Simulation summary

Ag4 Bi1 Li2 Rb6 Sb3 [Cm, no. 8] was studied in r2SCAN meta-GGA, where its formation energy equals -0.41 eV/atom.
Within MS0, Hf2 Pd9 Pt3 Sc2 [I4/mmm, no. 139] (remark: doubtful: it includes the strain energy of another functional's geometry) is found to have a formation energy of -1.02 eV/atom.
Within HSE06 hybrid DFT, Co2 Y2 Zr1 [Immm, no. 71] (remark: doubtful: it includes the strain energy of another functional's geometry) is found to have a formation energy of 0.07 eV/atom.
C4 Mo1 Nb2 W1 [P3m1, no. 156] was studied in PET-OMat-S (machine-learned potential), where its formation energy equals -0.19 eV/atom.
Within DFT-LDA, MoSe3 (molybdenum triselenide) [Cmcm, no. 63] (remark: doubtful: it includes the strain energy of another functional's geometry) is found to have a formation energy of -0.05 eV/atom.
Within DFT-LDA, La1 Nb1 O1 P1 [P4/nmm, no. 129] (remark: doubtful: it includes the strain energy of another functional's geometry) is found to have a formation energy of -2.14 eV/atom.
Within mBEEF, ordered Sn0.5Si0.5 [Cm, no. 8] (remark: doubtful: it includes the strain energy of another functional's geometry) is found to have a formation energy of 0.17 eV/atom.
Within r2SCAN+rVV10, ScZn2 [P63/mmc] is found to have a formation energy of -0.40 eV/atom.
Within rev-vdW-DF2, a 2D sheet of α-titanium trichloride (1 layer) is found to have a formation energy of -1.73 eV/atom.
Within DFT (PBEsol), Ir1 La8 Pt5 [I-4, no. 82] is found to have a formation energy of -0.91 eV/atom.
Zr8N3O2 [C2/m] was studied in SevenNet-l3i5 (machine-learned potential), where its formation energy equals -1.60 eV/atom.
SrYPb6 [Fm-3m] was studied in r2SCAN meta-GGA, where its formation energy equals -0.42 eV/atom.
Within SevenNet-l3i5 (machine-learned potential), CuSiF6 (copper fluorosilicate) [P-1, no. 2] is found to have a formation energy of -2.54 eV/atom.
Within r2SCAN+SOC, Hf3Ta4C7 [R-3m] (remark: doubtful: it includes the strain energy of another functional's geometry) is found to have a formation energy of -0.92 eV/atom.
Within r2SCAN+SOC, In1 La8 Mg2 [C2/m, no. 12] is found to have a formation energy of -0.17 eV/atom.
Ga5 U3 [Cmmm, no. 65] was studied in HSE06 hybrid DFT, where its formation energy equals -0.20 eV/atom.
Within MACE-MPA-0 (machine-learned potential), Ga1 Na1 Se2 [I-42d, no. 122] is found to have a formation energy of -0.87 eV/atom.
Hg1 Mg1 S2 Se2 Zn2 [Cm, no. 8] was studied in r2SCAN meta-GGA, where its formation energy equals -0.88 eV/atom.
Al2 In1 N4 Y1 [C2/m, no. 12] was studied in DFT (PBEsol), where its formation energy equals -0.98 eV/atom.
Within HSE06 hybrid DFT, Al6 Au2 Pd1 [Immm, no. 71] (remark: doubtful: it includes the strain energy of another functional's geometry) is found to have a formation energy of -0.55 eV/atom.
P2 Ru4 Y1 [P42/mnm, no. 136] was studied in r2SCAN-L (remark: doubtful: it includes the strain energy of another functional's geometry), where its formation energy equals -0.68 eV/atom.
Within rVV10, a 2D sheet of As1 Sb2 Se2 [C2/m, no. 12] (1 layer) is found to have a formation energy of 0.01 eV/atom.
Within DFT (PBEsol), Ni2InSn3 [P42/mcm] is found to have a formation energy of -0.23 eV/atom.
CaO2 (calcium peroxide) [C2/c, no. 15] was studied in MACE-MPA-0 (machine-learned potential), where its formation energy equals -2.12 eV/atom. In the lab, CaO2 (C11, I4/mmm) shows a formation enthalpy of -652.7 kJ/mol (298.15 K).